gaseous AlCl3; rev-vdW-DF2//r2SCAN+rVV10 (remark: only r2SCAN+rVV10 has a lab check's verdict); dimer formation energy from two monomers per dimer, negative if bound -1.26 eV